According to r2SCAN, Ir6Be5Si [No. 71] has a density of states at the Fermi level with spin-orbit coupling of 0.45 per eV per atom and an atomization energy per atom with SOC of 5.82 eV atom⁻¹.
According to r2SCAN+rVV10, In2CrTe4 [P-3m1] has a density of states at the Fermi level with spin-orbit coupling of 0.32 per eV per atom.
According to r2SCAN+rVV10, Pd2VTe3 [P21/m] has a density of states at the Fermi level with spin-orbit coupling of 0.56 per eV per atom.
According to r2SCAN, NbFe2Pt3 [P4/mmm] has a density of states at the Fermi level with spin-orbit coupling of 0.47 per eV per atom and an atomization energy per atom with SOC of 5.62 eV atom⁻¹.
According to r2SCAN, La3Pt4Al4 [No. 71] has a density of states at the Fermi level with spin-orbit coupling of 0.45 per eV per atom and an atomization energy per atom with SOC of 5.40 eV atom⁻¹.
At the r2SCAN level, Sr2Pd3PtZn4 [P-4m2] shows a density of states at the Fermi level with spin-orbit coupling of 0.26 per eV per atom.
At the r2SCAN level, CrPt6Sb [No. 123] shows a density of states at the Fermi level with spin-orbit coupling of 0.92 per eV per atom.
According to r2SCAN, Ta2Co3Zn2 [R-3m] has a density of states at the Fermi level with spin-orbit coupling of 0.35 per eV per atom and an atomization energy per atom with SOC of 4.64 eV atom⁻¹.
At the r2SCAN level, Mn2Pt4Cu3 [No. 12] shows a density of states at the Fermi level with spin-orbit coupling of 0.36 per eV per atom and an atomization energy per atom with SOC of 4.70 eV atom⁻¹.
According to r2SCAN, CaIr2In9 [No. 191] has a density of states at the Fermi level with spin-orbit coupling of 0.29 per eV per atom.
At the r2SCAN level, TaNi9Sn2 [No. 123] shows a density of states at the Fermi level with spin-orbit coupling of 0.32 per eV per atom.
At the r2SCAN level, FeRh6Ir [No. 225] shows a density of states at the Fermi level with spin-orbit coupling of 0.86 per eV per atom and an atomization energy per atom with SOC of 5.41 eV atom⁻¹.
At the r2SCAN level, MgIn9Bi2 [No. 123] shows a density of states at the Fermi level with spin-orbit coupling of 0.48 per eV per atom.
At the r2SCAN level, TaCu [No. 129] shows a density of states at the Fermi level with spin-orbit coupling of 0.78 per eV per atom and an atomization energy per atom with SOC of 5.65 eV atom⁻¹.
According to r2SCAN, Ca2TaNbN4 [No. 10] has a density of states at the Fermi level with spin-orbit coupling of 0.35 per eV per atom and an atomization energy per atom with SOC of 6.05 eV atom⁻¹.
At the r2SCAN level, ScRhPdBi [No. 216] shows a density of states at the Fermi level with spin-orbit coupling of 0.59 per eV per atom.
At the r2SCAN level, Hf3RhIr2 [P4/mmm] shows a density of states at the Fermi level with spin-orbit coupling of 0.64 per eV per atom and an atomization energy per atom with SOC of 6.95 eV atom⁻¹.
At the r2SCAN+rVV10 level, La2BiTe [No. 166] shows a density of states at the Fermi level with spin-orbit coupling of 0.47 per eV per atom.
At the r2SCAN level, VNi6Ir2 [C2/m] shows a density of states at the Fermi level with spin-orbit coupling of 0.89 per eV per atom and an atomization energy per atom with SOC of 5.12 eV atom⁻¹.
At the r2SCAN level, Ta8Ir [No. 139] shows a density of states at the Fermi level with spin-orbit coupling of 0.88 per eV per atom and an atomization energy per atom with SOC of 7.61 eV atom⁻¹.
At the r2SCAN+rVV10 level, Ba6Au2NS [P21/c] shows a density of states at the Fermi level with spin-orbit coupling of 0.75 per eV per atom.
According to r2SCAN, Fe2PtAu [No. 47] has a density of states at the Fermi level with spin-orbit coupling of 0.52 per eV per atom.
At the r2SCAN level, Zr4Bi2Sb [No. 122] shows a density of states at the Fermi level with spin-orbit coupling of 0.70 per eV per atom.
At the r2SCAN level, Ta2Nb5Mo [No. 139] shows a density of states at the Fermi level with spin-orbit coupling of 1.23 per eV per atom.